First-principles data

H₂O on clean Ta(110), coverage 0.81 per nm², reacted: split into OH (on Ta) and H (on Ta), 1 O-H bond opened
functional: rev-vdW-DF2
remark: the same calculation in r2SCAN+rVV10 missed its lab check; other products may be lower
reactive adsorption energy from the gas (negative if exothermic): -3.00 eV

dissociation step *RuH(PF₂)₂(PF₃)₂ → *RuH(PF₂)(PF₃)₂ + *PF₂ on the (0001) facet of Ru
functional: harmonic transition-state theory on optB88-vdW//rev-vdW-DF2
remark: the same calculation in rev-vdW-DF2 missed its lab check on barriers; the saddle has no imaginary mode on a rigid slab; the path may not begin at the reactant's pose
log₁₀(k_−1/s⁻¹), reverse step, per site with θ = 1 for each reacting adsorbate, T = 300 °C: 9.7